First-principles data

Formula	Symmetry	Case	Functional	Remark	Result
kotulskite (PdTe)	P6₃/mmc, no. 194	(101̄0) facet, outermost layer Te, subsurface 2 Pd	r²SCAN	-	mean of the two principal surface stresses (tension positive) 1.9 N/m
orthorhombic BaYAgTe₃	Cmcm, no. 63	point defect Zr(Y)	r2SCAN+rVV10 with HSE06 band edges	further charges may be stable	photoluminescence linewidth at 300 K for recombination of a valence-band hole with the defect in charge state 0 0.25 eV
monoclinic GaSe	C2/m, no. 12	point defect P(Se), Wyckoff 4i, at 0.34 0 0.32 in direct coordinates	DD-RSH-CAM	further charges may be stable	(0/−) CTL above the VBM 0.70 eV; (0/−) CTL below the CBM 1.82 eV
SrCaSi	Pnma	La on Ca's site	r2SCAN with HSE06 band edges	further charges may be stable	(+/0) CTL above the VBM 0.85 eV; (+/0) CTL below the CBM 0.01 eV
Cu2CdGeSe3S	Cm	Cu vacancy	HSE06	-	(0/−) CTL above the VBM 0.04 eV; (0/−) CTL below the CBM 0.98 eV
monoclinic CaIrF₆	C2/m, no. 12	-	r2SCAN+rVV10	-	closest Ir–F contact distance 1.91 Å; closest Ca–F contact distance 2.23 Å
(110) tetragonal TiTaC₂ surface	P4/mmm, no. 123	outermost layer TiTaC₂, subsurface TiTaC₂	r²SCAN	-	mean of the two principal surface stresses (tension positive) 4.1 N/m
(101) tetragonal Ba₂HfS₄ surface	I4/mmm, no. 139	outermost layer a half-occupied layer of S, subsurface Ba	r2SCAN+rVV10	-	outward relaxation of surface S atoms relative to the slab center 0.09 Å
(101̄4) rhombohedral TlNdTe₂ surface	R3̄m, no. 166	outermost layer Te, subsurface TlNd	r2SCAN+rVV10	-	outward relaxation of surface Te atoms relative to the slab center 0.01 Å
(023) orthorhombic Cr₂C surface	Pbcn, no. 60	outermost layer Cr₂C, subsurface Cr₂C	r²SCAN	-	atom-projected moment m of the Cr atoms closest to the surface 2.58 μ_B
Ti2AlC0.5N0.5	P63/mmc	random alloy	r²SCAN	-	mixing energy per atom (ΔE_mix) -11.4 meV per atom; solid-solution interaction parameter W -0.182 eV per shared site; calculated density 4.19 g/cc; excess volume relative to Vegard's law -0.1 %
EuOI	P4/nmm	-	r2SCAN+rVV10	-	magnetization M 2.00 μB/atom
(011̄1) trigonal Rb₂ZrF₆ surface	P3̄m1, no. 164	outermost layer 2 F, subsurface F, from the bulk band edges	r²SCAN	-	E_vac − E_CBM 1.71 eV
Si	-	Zn diffusing interstitially, +2 charge state	RPA+ on HSE06's orbitals	-	migration barrier in all three dimensions 0.42 eV
bilayer ruthenate Ca₃Ru₂O₇	-	neutral point defect V(O), 8b site (0.12, 0.45, 0.85), under O-rich conditions	r²SCAN	-	formation energy before geometry optimization 4.41 eV; change in total magnetization 0.0 μ_B
(100) orthorhombic Gd₂OSe₂ surface	Pnma, no. 62	outermost layer Se, subsurface Gd, from the bulk band edges	r²SCAN	-	E_vac − E_CBM 3.23 eV
monoclinic IrP₂	P2₁/c, no. 14	point defect Se(P), lattice site 4e (0.34, 0.62, 0.13), growth environment where the defect forms most readily	r2SCAN with HSE06 band edges	further charges may be stable	defect formation energy of the +1 charge state for E_F at the valence band edge -0.11 eV; defect formation energy of the 0 charge state for E_F at the valence band edge 1.02 eV
CdTe	-	P(Te)–Ag(Cd) pair	r²SCAN	-	complex binding energy (Ag(Cd)′ + P(Te)′ → (Ag(Cd)-P(Te))′′, > 0 is attractive) -0.50 eV
(100) orthorhombic Ag₅SiO₄ surface	Pnnm, no. 58	outermost layer 2 Ag, subsurface Ag₂O, from the bulk band edges	HSE06	-	E_vac − E_CBM 4.42 eV
monoclinic Mg₂ZnTe₃	Cc, no. 9	point defect Al(Mg), on the 4a site, fractional coordinates 0, 0.08, 0	r2SCAN+rVV10 with HSE06 band edges	-	unpaired electron number in the q = +1 state 0.00; unpaired electron number in the q = 0 state 1; unpaired electron number in the q = -1 state 0.00
(011̄2) rhombohedral CuCrO₂ surface	R3̄m, no. 166	outermost layer O, subsurface CuCr	r2SCAN+U	-	E_SS − E_V (filled surface states) 0.38 eV; unoccupied surface-state position below the conduction band edge 0.28 eV; mean of the two principal surface stresses (tension positive) 0.6 N/m
(100) orthorhombic Bi₂WO₆ surface	Aea2, no. 41	outermost layer a half-occupied layer of O, subsurface O	r²SCAN	-	mean of the two principal surface stresses (tension positive) 0.5 N/m
(011) orthorhombic YAgSe₂ surface	P2₁2₁2₁, no. 19	outermost layer Ag, subsurface Se, from the bulk band edges	r²SCAN	-	ionisation energy 5.48 eV
orthorhombic MoO₃	Pna2₁, no. 33	point defect Cuᵢ	r2SCAN with HSE06 band edges	further charges may be stable	(3+/2+) CTL above the VBM 1.67 eV; (3+/2+) CTL below the CBM 1.41 eV; (2+/+) CTL above the VBM 1.90 eV; (2+/+) CTL below the CBM 1.18 eV